Simulation summary

V_O near the interfaces of a HfO₂/SiO₂ bilayer on Si(001), 4.6 Å into the amorphous HfO2 from interface 3, the second interface of SiO2 with HfO2, at a site bonded to 3 Hf / HISS (remark: one site in one model; shallow levels aren't counted; includes a wider rearrangement of the stack; a lower structure may be missing) / stable charge with the Fermi level at the VBM of Si: 2 e / stable charge with the Fermi level at the CBM of Si: 0.00 e
N on Si's site near the interface of SiO2 on Si(001) (model 2), 8.3 Å into the Si from interface 1 / HISS (remark: one site in one model; shallow levels aren't counted) / stable charge with the Fermi level at the VBM of Si: 1 e / stable charge with the Fermi level at the CBM of Si: -1 e